Simulation summary

- otherwise clean InN(101̄0) surface, reaction Al(CH3)2* → AlCH3* + CH3* (decomposition of an adsorbed fragment; the group's CH3 moves to a surface In atom that is three or more bonds from its site, and its Al atom bonds to a surface N atom that is two bonds from its site) at two bonded surface atoms (In-H and N-Al(CH3)2), 1.61 nm² cell: r2SCAN+rVV10 C-In internuclear distance across the new bond in the optimized product structure 2.17 angstrom, Al-N internuclear distance across the new bond in the optimized product structure 1.87 angstrom